Simulation summary

formula	case	method	remark	intensity-weighted centroid of the harmonic frequencies [1/cm]	harmonic band position after H → D exchange [1/cm]
low-cristobalite SiO2(101) (single-silanol coverage: 4.9 nm⁻²)	band of the umbrella of CH3 bonded to N (6 modes per cell) at the reacting site after the step O-H* + Mo(NMe2)4 → O-Mo(NMe2)3* + HNMe2, 1.6 nm² cell	r2SCAN+rVV10	such values missed their lab check in r2SCAN+rVV10; the product may have lower forms	1425	1078